DFT results

## monoclinic Hf₃Sc₂YN₆ (C2/m, No. 12), under biaxial strain of +3% in the (010) plane, other dimensions fixed
BEEF-vdW results
density of states within about 0.4 eV of the Fermi energy: 0.265 states/eV per atom

## trigonal Sn₂As₂Te₅ (P3m1, No. 156), P3m1-ordered, unlike-pair fraction 36%
r2SCAN+rVV10 results
density of states within about 0.4 eV of the Fermi energy: 0.178 states/eV per atom
relative energy taking the P-3m1 atomic ordering with 29% unlike-species pairs as zero: -5.329 meV atom⁻¹